When one impact of a neutral 15 eV Ar atom on tungsten (110) after deposition of 14.2 F per nm² onto the bare surface (incident along the normal, aimed at a point 0.1 Å from the middle of the widest gap between the top atoms, on a line that passes 1.92 Å from F 1.6 Å above the top and 1.74 Å from F 1.2 Å above the top, slab at 0 K, depths below the host's highest atom, negative above it) is calculated with r2SCAN molecular dynamics (remark: one trajectory, not a mean), the instantaneous depth of the bombarding particle 55.1 fs into the trajectory is -1.61 Å, the instantaneous depth of the bombarding particle 69.2 fs into the trajectory is -2.17 Å, the instantaneous depth of the bombarding particle 82.9 fs into the trajectory is -2.81 Å, the instantaneous depth of the bombarding particle 96.1 fs into the trajectory is -3.45 Å and the instantaneous depth of the bombarding particle 109.1 fs into the trajectory is -4.08 Å.